orthorhombic MoIrSi [No. 62], neutral molybdenum-on-iridium antisite, 24 atoms/cell by HSE12s => DOS within ~0.4 eV of E$_{F}$ 0.458 states/eV per atom
hexagonal Ga$_{2}$S$_{3}$, cobalt-on-gallium substitution (site 1 of 2), on 1 of 12 sublattice sites by HSE => calculated largest gap near E$_{F}$ 1.517 eV, calculated highest occupied to lowest unoccupied eigenvalue gap 1.304 eV, total spin moment m$_{s}$ of the cell 4 μB, highest spin moment of any atom 2.601 μB [experiment: undoped Ga2S3 (Cc): band gap 3.2 eV]
wolframite-type InVO4 [P2/c], Er substituting for In, 1 in 4 by HSE => calculated largest gap near E$_{F}$ 3.234 eV, calculated highest occupied to lowest unoccupied eigenvalue gap 3.234 eV, total spin moment m$_{s}$ of the cell 3 μB, highest spin moment of any atom 2.957 μB
tetragonal Co$_{2}$NiCuAl$_{4}$ [No. 99], palladium-on-nickel substitution, on 1 of 4 sublattice sites by r²SCAN => DOS within ~0.4 eV of E$_{F}$ 0.335 states/eV per atom, spin polarization near E$_{F}$ 17.57 %, total spin moment m$_{s}$ of the cell 3.27 μB, highest spin moment of any atom 0.606 μB
LaPtSi2 [C2/c], Ni substituting for Si (3-fold site), 1 in 16 by GGA-PBEsol => DOS within ~0.4 eV of E$_{F}$ 0.426 states/eV per atom
tetragonal LiAg$_{2}$PSe$_{4}$ [No. 121] by PET-OMAD-S (machine-learned potential) => E$_{f}$ -0.29 eV atom⁻¹
(0 1 0)-oriented monoclinic KAuCdS$_{2}$ surface [No. 13], 5.3 Å thick layer by HSE => specific surface energy 0.47 J m-2
Pd$_{7}$Ni$_{5}$, (100) surface slab, around 11 angstroms thick, outermost nickel swapped out for copper by HSE => calculated E$_{g}$ 0.00 eV
NaBTiO4 [I-4] by RS-DDH => calculated largest gap near E$_{F}$ 7.283 eV, calculated highest occupied to lowest unoccupied eigenvalue gap 7.283 eV
(1 0 0)-oriented tetragonal MgZn$_{2}$WN$_{4}$ surface [No. 121], 11.7 Å thick layer by GGA-PBEsol => specific surface energy 2.23 J m-2
SrS2 [C2/c], P substituting for S, 1 in 16 by GGA-PBEsol => total spin moment m$_{s}$ of the cell 1 μB, highest spin moment of any atom 0.265 μB
tetragonal MgC$_{2}$ [No. 136], bismuth-on-magnesium substitution, on 1 of 16 sublattice sites by GGA-PBEsol => substitution energy E$_{sub}$ 4.56 eV
(1 0 1)-oriented tetragonal PdTl$_{2}$ surface [No. 140], 8.7 Å thick layer by r²SCAN => ⟨d$_{NN}$⟩ 2.803 angstrom, distance between the top and bottom atomic planes of the slab 7.662 angstrom, smallest interatomic separation 2.736 angstrom
(1 0 0)-oriented tetragonal MnAg$_{3}$Se$_{4}$ surface [No. 121], 8.8 Å thick layer by r²SCAN+rVV10 => magnetization M 0.26 Bohr magnetons per atom
(11-20)-oriented rhombohedral BaAuO$_{2}$ surface [No. 166], 6.3 Å thick layer by BEEF-vdW => workfunction 4.64 eV
Al2PAs [P-4m2], neutral As vacancy, 32-atom cell, from the pure elements by WC (remark: doubtful: it includes the strain energy of another functional's geometry) => E$_{f}$ 3.63 eV